First-principles data

Calculations on thermal (plasma-free) ALD of Mo on Mo(110), MoF5 + (CH3)2NNH2 chemistry (doses: 10 Pa for 2 s then 100 Pa for 10 s, with 5 s purges) with a mean-field microkinetic model on RPBE//rev-vdW-DF2 (worse than guessing on published processes) (remark: this model missed its lab check; no growth of Mo; that may be false, as this functional puts deposition too far uphill) yield a net per-cycle Mo growth at 100 °C of 0.00 atoms/nm², a net per-cycle Mo growth at 200 °C of 0.00 atoms/nm² and a net per-cycle Mo growth at 300 °C of 0.00 atoms/nm².